4H-SiC, chlorine–hydrogen complex (Cl(C)–H(i)), polytype 4H, quasicubic (k) site of the C sublattice, defect charge +1, total spin 1/2, local symmetry ≈ C1
functional: DD-PBE0 on HSE06 geometries
net spin on all the C atoms: 0.25 electrons
net spin on all the Cl atoms: 0.02 electrons
net spin on all the H atoms: 0.00 electrons
net spin on all the Si atoms: 0.72 electrons

α-quartz SiO2, carbon–oxygen complex (C(Si)–O(i)), q = -1, S = 1/2, approximately C1 symmetry
functional: HSE06 hybrid DFT
remark: this charge is never the stable one
net spin on all the C atoms: 0.00 electrons
net spin on all the O atoms: 1.02 electrons
net spin on all the Si atoms: -0.02 electrons

C (Fd-3m), carbon–hydrogen complex (C(i)–H(i)), net charge 0, electron spin 1/2, roughly Cs local symmetry
functional: DD-PBE0 on HSE06 geometries
net spin on all the C atoms: 1.00 electrons
net spin on all the H atoms: 0.00 electrons